{"compound": "BaNa4As2", "space_group": "R-3m, no. 166", "method": "r2SCAN+rVV10", "net moment [μB per atom]": 0.0}